Computed values

## H interstitial in amorphous In-Ga-Zn-O (In:Ga:Zn = 2:1:2), EF at CBM, ½H2 as reference state, 161-atom structure no. 5
r2SCAN results
remark: a learned potential made the glass; not checked against measurements
formation energy at the most stable site (charge +1): -1.59 eV
formation energy at the most stable site (charge -1, counting only the hydride at -1): 0.80 eV

## H interstitial in amorphous In-Ga-Zn-O (In:Ga:Zn = 4:1:1), EF at CBM, ½H2 as reference state, 174-atom structure no. 1
HSE06 (relaxed in HSE06) results
remark: a learned potential made the glass; not checked against measurements; includes a lasting rearrangement of the glass
formation energy at the most stable site (charge -1, as a hydroxyl beside two trapped electrons): 0.23 eV

## oxygen vacancy in amorphous Ga–Zn–O (Ga:Zn = 1:2), EF at CBM, ½O2 as reference state, 156-atom structure no. 1
HSE06 results
remark: a learned potential made the glass; not checked against measurements
formation energy at the most stable site (charge +2): 2.97 eV
formation energy at the most stable site (charge 0): 2.74 eV

## an O vacancy in amorphous InGaZnO4, 168-atom sample no. 5, Fermi level at the conduction band minimum, against ½O2
HISS results
remark: a learned potential made the glass; not checked against measurements
formation energy at the most stable site (charge 0): 3.32 eV

## hydrogen interstitial (H_i) in amorphous In-Ga oxide with In:Ga = 1:2, EF at CBM, ½H2 as reference state, 180-atom structure no. 1
HSE06 (relaxed in HSE06) results
remark: a learned potential made the glass; not checked against measurements; includes a lasting rearrangement of the glass
formation energy at the most stable site (charge -1, as a hydroxyl beside two trapped electrons): -0.26 eV

## an O vacancy in amorphous In-Ga-Zn oxide (In:Ga:Zn = 1:2:1), mean over samples, Fermi level at the conduction band minimum, against ½O2
HSE06 results
remark: a learned potential made the glass; not checked against measurements
formation energy at the most stable site (charge +2): 2.38 eV
formation energy at the most stable site (charge 0): 2.53 eV

## interstitial H in amorphous In-Zn oxide (In:Zn = 1:5), 150-atom sample no. 6, Fermi level at the conduction band minimum, against ½H2
HSE06 results
remark: a learned potential made the glass; not checked against measurements; includes a lasting rearrangement of the glass
formation energy at the most stable site (charge -1, as a hydroxyl beside two trapped electrons): 0.50 eV

## an O vacancy in amorphous In-Ga-Zn oxide (In:Ga:Zn = 5:1:6), 162-atom sample no. 1, Fermi level at the conduction band minimum, against ½O2
HSE06 results
remark: a learned potential made the glass; not checked against measurements
formation energy at the most stable site (charge +2): 1.30 eV
formation energy at the most stable site (charge 0): 2.48 eV

## oxygen vacancy in 3:1:1 amorphous In-Ga-Zn oxide (In:Ga:Zn cation ratio), EF at CBM, ½O2 as reference state, 168-atom structure no. 5
HSE06 (relaxed in HSE06) results
remark: a learned potential made the glass; not checked against measurements
formation energy at the most stable site (charge +2): 2.20 eV
formation energy at the most stable site (charge 0): 2.39 eV

## H interstitial in amorphous In-Ga-Zn-O (In:Ga:Zn = 2:3:1), EF at CBM, ½H2 as reference state, 174-atom structure no. 1
HSE06 (relaxed in HSE06) results
remark: a learned potential made the glass; not checked against measurements; includes a lasting rearrangement of the glass
formation energy at the most stable site (charge -1, as a hydroxyl beside two trapped electrons): 0.40 eV

## an O vacancy in amorphous In-Zn oxide (In:Zn = 2:1), mean over samples, Fermi level at the conduction band minimum, against ½O2
HISS results
remark: a learned potential made the glass; not checked against measurements
formation energy at the most stable site (charge +2): 2.12 eV
formation energy at the most stable site (charge 0): 2.70 eV

## hydrogen interstitial (H_i) in amorphous In-Zn oxide with In:Zn = 1:2, EF at CBM, ½H2 as reference state, 156-atom structure no. 4
DD-PBE0 results
remark: a learned potential made the glass; not checked against measurements; includes a lasting rearrangement of the glass
formation energy at the most stable site (charge -1, as a hydroxyl beside two trapped electrons): 0.07 eV

## H interstitial in amorphous In-Ga-Zn-O (In:Ga:Zn = 2:2:1), EF at CBM, ½H2 as reference state, 168-atom structure no. 3
DD-PBE0 results
remark: a learned potential made the glass; not checked against measurements; includes a lasting rearrangement of the glass
formation energy at the most stable site (charge -1, as a hydroxyl beside two trapped electrons): -0.57 eV

## oxygen vacancy in 1:3:2 amorphous In-Ga-Zn oxide (In:Ga:Zn cation ratio), EF at CBM, ½O2 as reference state, 168-atom structure no. 2
HSE06 (relaxed in HSE06) results
remark: a learned potential made the glass; not checked against measurements
formation energy at the most stable site (charge 0): 2.65 eV

## oxygen vacancy in 2:1:3 amorphous In-Ga-Zn oxide (In:Ga:Zn cation ratio), EF at CBM, ½O2 as reference state, 162-atom structure no. 4
DD-PBE0 results
remark: a learned potential made the glass; not checked against measurements
formation energy at the most stable site (charge 0): 2.48 eV

## oxygen vacancy in amorphous Ga–Zn–O (Ga:Zn = 2:1), EF at CBM, ½O2 as reference state, 168-atom structure no. 7
DD-PBE0 results
remark: a learned potential made the glass; not checked against measurements
formation energy at the most stable site (charge 0): 2.99 eV

## an O vacancy in amorphous In-Zn oxide (In:Zn = 5:1), 174-atom sample no. 2, Fermi level at the conduction band minimum, against ½O2
HSE06 (relaxed in HSE06) results
remark: a learned potential made the glass; not checked against measurements
formation energy at the most stable site (charge 0): 2.05 eV

## oxygen vacancy in 2:1:1 amorphous In-Ga-Zn oxide (In:Ga:Zn cation ratio), EF at CBM, ½O2 as reference state, 171-atom structure no. 8
HISS results
remark: a learned potential made the glass; not checked against measurements
formation energy at the most stable site (charge +2): 2.65 eV
formation energy at the most stable site (charge 0): 2.69 eV

## oxygen vacancy in 1:3:6 amorphous In-Ga-Zn oxide (In:Ga:Zn cation ratio), EF at CBM, ½O2 as reference state, 154-atom structure no. 2
DD-PBE0 results
remark: a learned potential made the glass; not checked against measurements
formation energy at the most stable site (charge 0): 2.72 eV

## H interstitial in amorphous In-Ga-Zn-O (In:Ga:Zn = 10:1:1), EF at CBM, ½H2 as reference state, 177-atom structure no. 1
HSE06 (relaxed in HSE06) results
remark: a learned potential made the glass; not checked against measurements; includes a lasting rearrangement of the glass
formation energy at the most stable site (charge -1, as a hydroxyl beside two trapped electrons): 0.30 eV

## oxygen vacancy in amorphous Ga–Zn–O (Ga:Zn = 5:1), EF at CBM, ½O2 as reference state, 174-atom structure no. 4
HSE06 results
remark: a learned potential made the glass; not checked against measurements
formation energy at the most stable site (charge +2): 3.95 eV
formation energy at the most stable site (charge 0): 2.55 eV

## interstitial H in amorphous In-Ga oxide (In:Ga = 3:1), 180-atom sample no. 4, Fermi level at the conduction band minimum, against ½H2
DD-PBE0 results
remark: a learned potential made the glass; not checked against measurements
formation energy at the most stable site (charge +1): -0.88 eV
formation energy at the most stable site (charge -1, counting only the hydride at -1): 0.68 eV
formation energy at the most stable site (charge -1, as a hydroxyl beside two trapped electrons): 0.32 eV

## hydrogen interstitial (H_i) in amorphous In-Ga oxide with In:Ga = 1:5, EF at CBM, ½H2 as reference state, 180-atom structure no. 5
DD-PBE0 results
remark: a learned potential made the glass; not checked against measurements; includes a lasting rearrangement of the glass
formation energy at the most stable site (charge -1, as a hydroxyl beside two trapped electrons): -0.20 eV

## H interstitial in amorphous In-Ga-Zn-O (In:Ga:Zn = 3:2:1), EF at CBM, ½H2 as reference state, 174-atom structure no. 1
DD-PBE0 results
remark: a learned potential made the glass; not checked against measurements
formation energy at the most stable site (charge +1): -0.73 eV
formation energy at the most stable site (charge -1, counting only the hydride at -1): 0.29 eV

## interstitial H in amorphous Ga2O3, 180-atom sample no. 4, Fermi level at the conduction band minimum, against ½H2
r2SCAN results
remark: a learned potential made the glass; not checked against measurements
formation energy at the most stable site (charge +1): -0.22 eV
formation energy at the most stable site (charge -1, counting only the hydride at -1): -0.04 eV

## oxygen vacancy in 1:1:2 amorphous In-Ga-Zn oxide (In:Ga:Zn cation ratio), EF at CBM, ½O2 as reference state, 162-atom structure no. 6
r2SCAN results
remark: a learned potential made the glass; not checked against measurements
formation energy at the most stable site (charge +2): 2.36 eV
formation energy at the most stable site (charge 0): 2.90 eV

## an O vacancy in amorphous In-Ga-Zn oxide (In:Ga:Zn = 5:1:3), 168-atom sample no. 3, Fermi level at the conduction band minimum, against ½O2
HSE06 results
remark: a learned potential made the glass; not checked against measurements
formation energy at the most stable site (charge +2): 1.38 eV
formation energy at the most stable site (charge 0): 2.66 eV

## oxygen vacancy in amorphous In–Ga–O (In:Ga = 1:1), EF at CBM, ½O2 as reference state, 180-atom structure no. 2
HSE06 (relaxed in HSE06) results
remark: a learned potential made the glass; not checked against measurements
formation energy at the most stable site (charge 0): 2.56 eV

## H interstitial in amorphous In-Ga-Zn-O (In:Ga:Zn = 3:1:2), EF at CBM, ½H2 as reference state, 168-atom structure no. 5
DD-PBE0 results
remark: a learned potential made the glass; not checked against measurements
formation energy at the most stable site (charge +1): -0.77 eV
formation energy at the most stable site (charge -1, counting only the hydride at -1): 0.60 eV
formation energy at the most stable site (charge -1, as a hydroxyl beside two trapped electrons): 0.17 eV

## hydrogen interstitial (H_i) in amorphous Ga-Zn oxide with Ga:Zn = 1:1, EF at CBM, ½H2 as reference state, 162-atom structure no. 1
r2SCAN results
remark: a learned potential made the glass; not checked against measurements; includes a lasting rearrangement of the glass
formation energy at the most stable site (charge -1, as a hydroxyl beside two trapped electrons): 0.14 eV

## oxygen vacancy in 1:1:4 amorphous In-Ga-Zn oxide (In:Ga:Zn cation ratio), EF at CBM, ½O2 as reference state, 156-atom structure no. 5
HSE06 (relaxed in HSE06) results
remark: a learned potential made the glass; not checked against measurements
formation energy at the most stable site (charge 0): 2.49 eV

## H interstitial in amorphous In-Ga-Zn-O (In:Ga:Zn = 4:2:3), EF at CBM, ½H2 as reference state, 168-atom structure no. 6
HISS results
remark: a learned potential made the glass; not checked against measurements
formation energy at the most stable site (charge +1): -0.73 eV
formation energy at the most stable site (charge -1, counting only the hydride at -1): 0.25 eV